Crystal, System, Method, Remark, Effective correlation energy U (charge 0) [eV]
H_i near the o-Hf0.5Zr0.5O2(100)/a-Al2O3 interface, "at a depth of 6.4 Å inside orthorhombic Hf0.5Zr0.5O2 measured from interface 1, with 1 O bond(s) in the +1 charge state and 1 Hf plus 2 Zr bonds in the -1 charge state", HISS, "one site in one model; the H stays a proton, with its electrons on the stack's own atoms; the same calculation in HSE06 missed its lab check", -2.78